the reaction HCOOH* → HCO* + OH* on Ru(10-15) precovered with 0.6 cymene per nm², 1.69 nm² cell, cymene: p-cymene; r2SCAN+rVV10//rev-vdW-DF2 (remark: the same calculation in rev-vdW-DF2 missed its lab check on clean surfaces' barriers; an adsorbed state may be short-lived; the search may have missed a lower arrangement of the layer); activation barrier from the adsorbed reactant: 0.59 eV
surface reaction CF$_3$C(O)CO_ads → CC(CF$_3$)O_ads + O_ads on single-crystal Rh(211); RPBE//rev-vdW-DF2; activation barrier from the adsorbed reactant: 0.93 eV
surface reaction MoOCl$_3$_ads → MoOCl$_2$_ads + Cl_ads on single-crystal Mo(110); r2SCAN+rVV10//rev-vdW-DF2 (remark: the same calculation in rev-vdW-DF2 missed its lab check; it probably has a faster way to split); activation barrier from the adsorbed reactant: 0.24 eV; energy of the transition state relative to the gas-phase reactant: -5.58 eV